At the r²SCAN+rVV10 level, a surface Si atom (bonded to 3 Si, and to O of the adsorbate; 1.6 Å below the adsorbate-free surface's top heavy atom) beside reacted Ti(OMe)4 (turned into C4H13O5Ti (with OH from the slab, on Si)) on (OH + H)/Si(100)-(2×1) (one pair per dimer, all OH on one side of the row) (coverage 0.85 per nm²) (remark: the surface is metastable, as it has a lower form; other products may be lower) shows a shortest bond length Si-Si of 2.35 Å, a longest bond length Si-Si of 2.41 Å and a bond length Si-O (to the adsorbate) of 1.71 Å.